Computed values

low-cristobalite SiO₂(101) (single-silanol coverage: 4.9 nm⁻²), band of the O-H stretch of OH bonded to Hf and Si (one mode per cell) at the reacting site after the step O-H* + Hf(NEt2)4 → O-Hf(NEt2)3* + HNEt2, in-plane cell area of 1.6 nm² / rev-vdW-DF2 (remark: the product may have lower forms) / mean bond length ⟨r⟩ of the stretching bonds: 0.979 Å